First-principles data

| Formula | Space group | Case | Functional | Result | experimental value |
|---|---|---|---|---|---|
| MoGa4 | Immm, No. 71 | - | PBEsol | density of states within about 0.2 eV of the Fermi level 0.339 states/eV per atom | - |
| AgNiAsCl | R3m, No. 160 | biaxial ε_∥ = +0.8%, (0001) plane | PBEsol | density of states within about 0.2 eV of the Fermi level 0.586 states/eV per atom; mean Fermi velocity 3.405 10⁵ m/s; energy relative to the unstrained cell 0.715 meV/atom; mean in-plane stress, positive in tension 0.676 GPa | - |
| TiSn2 | I4/mcm, No. 140 | - | PBE | density of states within about 0.2 eV of the Fermi level 0.783 states/eV per atom | - |
| Sb4As3I3 | Cm | +4.5% uniaxial strain along [001] | LDA | density of states within about 0.2 eV of the Fermi level 0.204 states/eV per atom | - |
| W6Ag | Fmmm | -1.6% biaxial strain in the (100) plane | r²SCAN+rVV10 | density of states within about 0.2 eV of the Fermi level 0.461 states/eV per atom | - |
| MoReSe4 | - | 2D sheet, uniaxial Δa/a_0 = +2.25% at fixed transverse dimensions, with a the shortest lattice vector | optB88-vdW | density of states within about 0.2 eV of the Fermi level 0.574 states/eV per atom | - |
| scandium arsenide | Fm-3m, No. 225 | in the unit cell of HoAs | PW91 | density of states within about 0.2 eV of the Fermi level 0.129 states/eV per atom | - |
| δ-Al3Ni2 | P-3m1, No. 164 | - | PBEsol | density of states within about 0.2 eV of the Fermi level 0.269 states/eV per atom | - |
| Re | Fm-3m | - | PW91+SOC | density of states within about 0.2 eV of the Fermi level 0.823 states/eV per atom; mean Fermi velocity 6.951 10⁵ m/s; Drude plasma energy (mean over directions) 8.946 eV; resistivity times mean free path, ρλ (mean over directions) 4.931 10⁻¹⁶ Ω m² | - |
| WMo4As4P | Cm, No. 8 | +2.4% (001) biaxial strain, out-of-plane dimension fixed | PBEsol | density of states within about 0.2 eV of the Fermi level 0.474 states/eV per atom; energy relative to the unstrained cell 27.39 meV/atom; mean in-plane stress, positive in tension 11.23 GPa | - |
| TaW4Nb3 | Cmmm, No. 65 | - | WC | density of states within about 0.2 eV of the Fermi level 0.684 states/eV per atom | - |
| Tc2Al | I4/mmm, No. 139 | -2.25% uniaxial deformation along [001] | r2SCAN | density of states within about 0.2 eV of the Fermi level 0.537 states/eV per atom; mean Fermi velocity 4.488 10⁵ m/s; energy relative to the unstrained cell 3.893 meV/atom; uniaxial stress, positive in tension -3.936 GPa | - |
| Ir2Pt2GeSi3 | Pm, No. 6 | - | LAK | density of states within about 0.2 eV of the Fermi level 0.124 states/eV per atom | - |
| ZrRuSi | P-62m | +3% biaxial strain in the (11-20) plane | AM05 | density of states within about 0.2 eV of the Fermi level 0.461 states/eV per atom | - |
| AgNi2Al3 | P2/m, No. 10 | - | LDA | density of states within about 0.2 eV of the Fermi level 0.305 states/eV per atom | - |
| silver | - | - | r2SCAN | density of states within about 0.2 eV of the Fermi level 0.258 states/eV per atom; mean Fermi velocity 14.70 10⁵ m/s; shear modulus (Hill average) 28.92 GPa; Young's modulus (Hill average) 79.35 GPa; elastic constant C11 123.5 GPa; elastic constant C12 92.98 GPa | shear modulus = 30.3 GPa (293 K, isotropic aggregate), Young's modulus = 82.7 GPa (293 K, isotropic aggregate), C11 = 124 GPa (A1, single crystal, 298 K, adiabatic), C12 = 93.7 GPa (single crystal, 298 K) |
| ZrRu2N3 | P-3m1, No. 164 | - | optB86b-vdW | density of states within about 0.2 eV of the Fermi level 0.611 states/eV per atom | - |
| NbMoAs2 | P-6m2, No. 187 | - | PBE+SOC | density of states within about 0.2 eV of the Fermi level 0.717 states/eV per atom | - |
| Co2PtNiSi4 | Pm, No. 6 | - | WC | density of states within about 0.2 eV of the Fermi level 0.293 states/eV per atom | - |
| MnFePt6 | P4/mmm, No. 123 | - | PBEsol | density of states within about 0.2 eV of the Fermi level 0.828 states/eV per atom; spin polarisation near the Fermi level 0.19 %; largest spin moment on one atom 3.700 μB | - |
| tantalum | Im-3m, No. 229 | - | PW91 | density of states within about 0.2 eV of the Fermi level 1.315 states/eV per atom; mean Fermi velocity 6.129 10⁵ m/s | - |
| Ta2Nb3CN4 | I4/mmm, No. 139 | - | r2SCAN | density of states within about 0.2 eV of the Fermi level 0.392 states/eV per atom | - |
| Fe3Ni3AsP2 | Pm, No. 6 | - | PBE | density of states within about 0.2 eV of the Fermi level 0.685 states/eV per atom; spin polarisation near the Fermi level -66.04 %; largest spin moment on one atom 1.874 μB | - |
| ZrTiBr3Cl3 | P31m | - | vdW-DF-C09 | density of states within about 0.2 eV of the Fermi level 0.495 states/eV per atom; spin polarisation near the Fermi level 77.46 %; largest spin moment on one atom 0.341 μB | - |